Compound & Symmetry & Case & Functional & Density of states within about 0.4 eV of the Fermi level [states/eV per atom] \\
\hline
tetragonal TiN (titanium(III) nitride) & No. 139 & niobium-on-titanium substitution (NbTi), +2.25% biaxial strain in the (001) plane, 1/16 doping & PBE & 0.452 \\